Calculated properties

## amorphous SiO₂ surface bearing 4.1 OH groups per nm², reaction O-[C5H13O2Si]* + Hf(NMe2)4 → O-Hf(NMe2)3* + [C5H13O2Si]NMe2 (Hf(NMe2)4 = tetrakis(dimethylamido)hafnium) at a full inhibitor layer of trimethoxy(propyl)silane (bound by Si(nPr)(OMe)3 + H* → SiC5H13O2* + CH4O; 2.8 per nm²), less one molecule per cell,, supercell area of 1.45 nm²
r2SCAN+rVV10 results
remark: an unconfirmed saddle; one patch of a glass that a learned potential made; the slab has a lower form
interatomic distance between the reacting silicon and nitrogen atoms at the transition state: 1.76 Å
interatomic distance between the reacting hafnium and oxygen atoms at the transition state: 2.35 Å
interatomic distance between the reacting silicon and oxygen atoms at the transition state: 2.09 Å
interatomic distance between the reacting hafnium and nitrogen atoms at the transition state: 3.45 Å